First-principles data

Na2PbGeSe4 (Cm), +2.25% biaxial strain in the (010) plane
functional: SevenNet-l3i5 (machine-learned potential)
strain energy per atom: 1.433 meV per atom
average of the two in-plane principal stresses (tension taken as positive): 0.341 GPa

CaMgPH (R-3m, No. 166), (11-20) in-plane biaxial strain of +2%
functional: DFT (PBEsol)
strain energy per atom: 4.536 meV per atom
average of the two in-plane principal stresses (tension taken as positive): 1.947 GPa

CsAgAsCl6 (C2, No. 5), +1% strain along the [001] axis, no transverse cell relaxation
functional: DFT (PBEsol)
strain energy per atom: 0.162 meV per atom
axial stress under uniaxial loading (tensile positive): 0.132 GPa

hexagonal InGaO3 (P63/mmc, No. 194), -1.5% strain applied along the [11-20] axis
functional: DFT (PBEsol)
strain energy per atom: 1.499 meV per atom
axial stress under uniaxial loading (tensile positive): -2.791 GPa

1T-VSe2, +2% strain along the [0001] axis, no transverse cell relaxation
functional: DFT-LDA
remark: doubtful
strain energy per atom: 0.587 meV per atom
axial stress under uniaxial loading (tensile positive): 0.807 GPa

tetragonal SrHfO3 (I4/mcm, No. 140), (110) in-plane biaxial strain of +0.75%
functional: r2SCAN meta-GGA
strain energy per atom: 1.881 meV per atom
average of the two in-plane principal stresses (tension taken as positive): 2.900 GPa

ω-Nb, +1.5% strain applied along the [1-100] axis
functional: EAM (force field)
strain energy per atom: 0.853 meV per atom
axial stress under uniaxial loading (tensile positive): 0.994 GPa

ordered Mg0.25Cd0.75Se0.25Te0.75 (R3m, No. 160), strained +3.6% in shear between [11-20] and [0001]
functional: DFT (PBEsol)
strain energy per atom: 1.575 meV per atom
shear stress σ_s: 0.436 GPa

PtS (P42/mmc), -1% uniaxial strain along [100]
functional: GFN1-xTB (tight binding)
strain energy per atom: 0.365 meV per atom
axial stress under uniaxial loading (tensile positive): -0.603 GPa

c-Zr3N4 (I-43d), -2% biaxial strain in the (001) plane
functional: Hartree-Fock
strain energy per atom: 8.994 meV per atom
average of the two in-plane principal stresses (tension taken as positive): -7.186 GPa

ordered PbHg2Se1.5S1.5 (P1, No. 1), (001) in-plane biaxial strain of +3%
functional: PET-OMAD-S (machine-learned potential)
strain energy per atom: 1.617 meV per atom
average of the two in-plane principal stresses (tension taken as positive): 0.264 GPa

AlB2-type HfB2 (P6/mmm, No. 191), (10-10) in-plane biaxial strain of +0.75%
functional: PET-MAD-S 1.6 (machine-learned potential)
strain energy per atom: 1.685 meV per atom
average of the two in-plane principal stresses (tension taken as positive): 3.601 GPa